Simulation summary

r²SCAN+SOC gives Hf<sub>2</sub>Ti<sub>3</sub>Al<sub>2</sub>C<sub>3</sub> [R-3m] a density of states within about 0.4 eV of the Fermi energy of 0.307 states/eV per atom.
HISS gives the (10-10) facet of MnFeAs [P-62m] (21.4 Å thick) a density of states within about 0.2 eV of the Fermi energy of 0.254 states/eV per atom, a spin polarization ratio near the Fermi energy of 22.04 % and a largest on-site spin moment of 4.125 μB.
HSEsol gives the (010) surface of TaRu [Cmmm] (10.1 Å film) a density of states within about 0.2 eV of the Fermi energy of 0.495 states/eV per atom.
HSE12s predicts that the (11-20) facet of BaMgPdAl [R3m] (8.9 Å thick) has a computed VBM–CBM gap of 0.00 eV.
BEEF-vdW predicts that neutral antisite selenium on the antimony sublattice (Se<sub>Sb</sub>) (next to 1 S) in Sb<sub>6</sub>S<sub>2</sub>Se<sub>2</sub>Te<sub>5</sub> [P-1] (vs. pure elements, 30 atoms/cell) (remark: doubtful: it includes the strain energy of another functional's geometry) has a formation energy E<sub>f</sub> of 0.99 eV.
r²SCAN gives magnesium substituting for tin (Mg<sub>Sn</sub>) (4-fold site) in Ba<sub>2</sub>Pd<sub>4</sub>Sn<sub>3</sub>Bi [P-4m2] (1 of 9 replaced) a density of states within about 0.4 eV of the Fermi energy of 0.496 states/eV per atom.
HSE predicts that Ca<sub>3</sub>IrNi<sub>6</sub>B<sub>2</sub> [C2/m] has a density of states within about 0.4 eV of the Fermi energy of 0.344 states/eV per atom.
HISS predicts that the (11-20) facet of KNaPH [P3m1] (9.9 Å thick) has a computed smallest valence-to-conduction band gap at the same k-point of 1.877 eV.
PBEsol+SOC predicts that the (110) surface of TaRuFeAl [F-43m] (4.2 Å film) has a magnetic moment per atom of 0.23 μ_B/atom.
GGA-PBEsol gives neutral carbon at an interstitial site (C<sub>i</sub>) in Mg<sub>5</sub>Y [R32] (supercell of 24 atoms, under magnesium-rich conditions) a formation energy E<sub>f</sub> of 0.64 eV.
BEEF-vdW gives strontium substituting for yttrium (Sr<sub>Y</sub>) (next to 1 Ni and 6 Pt) in Y<sub>3</sub>Pt<sub>2</sub>Ni [P2<sub>1</sub>/m] (1 of 12 replaced) (remark: doubtful: it includes the strain energy of another functional's geometry) an energy of substitution of 1.16 eV.
MACE-MPA-0 (machine-learned potential) gives BaPd<sub>4</sub>Ge<sub>4</sub> [I4/m] a V/N of 20.1 Å3/atom.
WC gives RbKCdO<sub>2</sub> [I4mm] a harmonic average of the effective mass of holes over crystal directions of 2.172 m₀.
GGA-PBEsol gives the (001) facet of ZnSb<sub>2</sub> [P2<sub>1</sub>/c] (8.6 Å thick) a surface energy of 0.43 J/m².
r²SCAN predicts that hafnium substituting for copper (Hf<sub>Cu</sub>) in chalcopyrite copper gallium telluride (1 of 8 replaced) (remark: doubtful: the moment doesn't fit the electron count, so bands are partly filled on this k-mesh) has a total magnetization of the cell of 1.672 μB and a largest on-site spin moment of 0.652 μB.
rev-vdW-DF2 predicts that the (001) facet of Ti<sub>3</sub>Nb<sub>2</sub> [I4/mmm] (21.8 Å thick) has a density of states within about 0.2 eV of the Fermi energy of 1.755 states/eV per atom.
GGA-PBEsol predicts that In<sub>15</sub>RuSb<sub>16</sub> [I-43m] (remark: doubtful: the moment doesn't fit the electron count, so bands are partly filled on this k-mesh) has a computed energy separation between the highest filled and lowest empty states of 0.000 eV.
r²SCAN+D3(BJ) predicts that a neutral S vacancy (site 3 of 3) in Mo4S3Se3Te2 [Cm] (24-atom cell, from the pure elements) has a formation energy E<sub>f</sub> of 3.58 eV.
MACE-MPA-0 (machine-learned potential) gives TiAlCoCu<sub>2</sub> [Cmcm] an enthalpy of formation of -0.39 eV/atom.
GGA-PBEsol gives the (110) surface of La2Ni2Au [Cmmm] (11.3 Å film) a WF of 2.71 eV.
r²SCAN+D4 gives the (11-20) facet of SrAu<sub>2</sub>AgZn<sub>2</sub> [P-3m1] (8.9 Å thick) (remark: doubtful) a density of states within about 0.2 eV of the Fermi energy of 0.434 states/eV per atom.
GGA-PBEsol predicts that a neutral lanthanum vacancy defect (Vac<sub>La</sub>) in LaTlSe<sub>2</sub> [R-3m] (supercell size: 28 atoms) has a computed largest spacing between adjacent energy levels near the Fermi level of 1.530 eV and a computed energy separation between the highest filled and lowest empty states of 0.000 eV.
HSE predicts that the (100) surface of Sr2Ag2In [C2/c] (10.2 Å film) has a WF of 2.50 eV.
HSE predicts that the (101) facet of NbPt<sub>3</sub>Al<sub>2</sub> [P4/mmm] (5.5 Å thick) (remark: doubtful: it includes the strain energy of another functional's geometry) has a surface energy of 1.65 J/m².